At the DFT-PBEsol level, L12 Pt3Ag in Pm-3m shows an electronic density of states near the Fermi level (within about 0.2 eV) of 0.876 states/eV per atom. At the vdW-DF3-opt2 level, BaCuGa2 in No. 166 shows an electronic density of states near the Fermi level (within about 0.2 eV) of 0.736 states/eV per atom and an avg. Fermi velocity vF of 4.655 10⁵ m/s. According to DFT-HSE06, La2NO3Pt2 in No. 69 has an electronic density of states near the Fermi level (within about 0.2 eV) of 0.154 states/eV per atom, a G_Hill of 59.51 GPa, a Young's modulus E in the Hill approximation of 158.8 GPa, a Poisson's ratio from the Hill-averaged bulk and shear moduli of 0.334, a polycrystalline longitudinal sound velocity of 4.774 km/s and an isotropic aggregate VS of 2.382 km/s. At the DFT-HSE06 level, AuCu3Hg4 in No. 123 shows an electronic density of states near the Fermi level (within about 0.2 eV) of 0.211 states/eV per atom. According to DFT-PBEsol, Rh2LiSi2 in P4/mbm has an electronic density of states near the Fermi level (within about 0.2 eV) of 0.232 states/eV per atom. According to DFT-HSE06, Mo2Te6Zr in No. 162 has an electronic density of states near the Fermi level (within about 0.2 eV) of 0.383 states/eV per atom. According to DFT-PBEsol, O2Ru in No. 136 (biaxially strained by +2% in the (110) plane) has an electronic density of states near the Fermi level (within about 0.2 eV) of 0.602 states/eV per atom, an isotropically averaged Drude plasma energy of 3.491 eV, a product of resistivity and electron mean free path, averaged over directions of 12.21 10⁻¹⁶ Ω m², an E_strain of 16.94 meV per atom and a mean biaxial stress (tension positive) of 12.70 GPa. Measurements on unstrained O2Ru (P42/mnm) find a plasma energy of 5.22 eV (Drude term of Drude-Lorentz fit, bulk). At the DFT-r2SCAN level, CoZr3 in No. 63 shows an electronic density of states near the Fermi level (within about 0.2 eV) of 1.169 states/eV per atom. According to HSEsol, CuGeTi2 in No. 123 (+1% (001) biaxial strain, out-of-plane dimension fixed) has an electronic density of states near the Fermi level (within about 0.2 eV) of 0.685 states/eV per atom, an avg. Fermi velocity vF of 3.390 10⁵ m/s, an E_strain of 2.889 meV per atom and a mean biaxial stress (tension positive) of 3.075 GPa. According to DFT-r2SCAN, Si4Ti3Zr in No. 6 has an electronic density of states near the Fermi level (within about 0.2 eV) of 0.279 states/eV per atom. At the optB86b-vdW level, Hg2MgS3 in No. 71 shows an electronic density of states near the Fermi level (within about 0.2 eV) of 0.284 states/eV per atom. At the r²SCAN+SOC level, AgTiZr in No. 129 shows an electronic density of states near the Fermi level (within about 0.2 eV) of 0.616 states/eV per atom. According to DFT-PBEsol, CdGa2Sc3 in No. 123 has an electronic density of states near the Fermi level (within about 0.2 eV) of 0.609 states/eV per atom, a G_Hill of 37.63 GPa, a Young's modulus E in the Hill approximation of 97.88 GPa, a stiffness matrix element C11 of 103.1 GPa, a stiffness matrix element C12 of 66.81 GPa and a stiffness matrix element C13 of 75.08 GPa. At the SCAN+rVV10 level, Au5Nb in No. 65 shows an electronic density of states near the Fermi level (within about 0.2 eV) of 0.767 states/eV per atom. According to DFT-PBEsol, Cu5Sn in No. 5 has an electronic density of states near the Fermi level (within about 0.2 eV) of 0.287 states/eV per atom, an isotropically averaged Drude plasma energy of 6.753 eV and a product of resistivity and electron mean free path, averaged over directions of 9.818 10⁻¹⁶ Ω m². At the HSE12 level, IrRu3Si3Zr2 in No. 38 shows an electronic density of states near the Fermi level (within about 0.2 eV) of 0.258 states/eV per atom. According to DFT-PBEsol, Cd5Se3Te2 in C2/m has an electronic density of states near the Fermi level (within about 0.2 eV) of 0.237 states/eV per atom. According to DFT-HSE06, BiNbZr in No. 139 (remark: doubtful: the k-mesh, or the interpolation on it, may be too coarse) has an electronic density of states near the Fermi level (within about 0.2 eV) of 0.376 states/eV per atom. According to DFT-PBEsol, CsF2 in No. 139 has an electronic density of states near the Fermi level (within about 0.2 eV) of 0.462 states/eV per atom and an avg. Fermi velocity vF of 4.954 10⁵ m/s. According to BEEF-vdW, AsLu3S2 in No. 164 has an electronic density of states near the Fermi level (within about 0.2 eV) of 0.360 states/eV per atom. At the WC level, Sc2AsO2 in I4/mmm shows an electronic density of states near the Fermi level (within about 0.2 eV) of 0.131 states/eV per atom. According to rMS-RPBEl, AlCo2Si2 in No. 164 has an electronic density of states near the Fermi level (within about 0.2 eV) of 0.297 states/eV per atom. At the WC+SOC level, gamma-MoC in P-6m2 (+2% biaxial strain in the (0001) plane, other dimensions held) shows an electronic density of states near the Fermi level (within about 0.2 eV) of 0.229 states/eV per atom and an avg. Fermi velocity vF of 5.399 10⁵ m/s. According to DFT-PBEsol, Sc2Te4Ti in No. 65 has an electronic density of states near the Fermi level (within about 0.2 eV) of 0.639 states/eV per atom, a degree of spin polarisation around EF of 43.14 %, a G_Hill of 31.99 GPa, a Young's modulus E in the Hill approximation of 79.69 GPa, a largest atomic spin magnetic moment of 0.801 μB and a Poisson's ratio from the Hill-averaged bulk and shear moduli of 0.245. At the DFT-PBEsol level, Ca2HgRh2 in No. 71 shows an electronic density of states near the Fermi level (within about 0.2 eV) of 0.692 states/eV per atom, a G_Hill of 30.73 GPa, a Young's modulus E in the Hill approximation of 82.03 GPa, a Poisson's ratio from the Hill-averaged bulk and shear moduli of 0.335, a polycrystalline longitudinal sound velocity of 4.004 km/s and an isotropic aggregate VS of 1.996 km/s. At the WC level, Al3PdPt2 in No. 123 (cell parameters taken from PdNi2Al3) shows an electronic density of states near the Fermi level (within about 0.2 eV) of 0.298 states/eV per atom. At the DFT-r2SCAN level, SiSn7 in No. 160 (biaxially strained by -0.75% in the (11-20) plane) shows an electronic density of states near the Fermi level (within about 0.2 eV) of 0.042 states/eV per atom, an E_strain of 1.166 meV per atom and a mean biaxial stress (tension positive) of -0.754 GPa. At the DFT (LDA) level, W2CoIr3 in R-3m (remark: not the ground state) shows an electronic density of states near the Fermi level (within about 0.2 eV) of 1.338 states/eV per atom, a degree of spin polarisation around EF of -10.05 % and a largest atomic spin magnetic moment of 0.708 μB. At the DFT-r2SCAN level, Fe3O5Sr2 in No. 65 (cell parameters taken from Sr2Cu3O5) shows an electronic density of states near the Fermi level (within about 0.2 eV) of 0.250 states/eV per atom, a degree of spin polarisation around EF of -39.25 % and a largest atomic spin magnetic moment of 3.328 μB. According to DFT-r2SCAN, CuH3Ni in No. 221 (cell parameters taken from LiNiH3) has an electronic density of states near the Fermi level (within about 0.2 eV) of 0.149 states/eV per atom and a largest atomic spin magnetic moment of 0.000 μB. At the DFT (LDA) level, TiWCN in I41md shows an electronic density of states near the Fermi level (within about 0.2 eV) of 0.499 states/eV per atom. According to DFT-r2SCAN, SnGe in P-6m2 (-1.5% uniaxial strain along [0001]) has an electronic density of states near the Fermi level (within about 0.2 eV) of 0.033 states/eV per atom, an E_strain of 2.494 meV per atom and a σ_uniaxial (tensile > 0) of -1.852 GPa.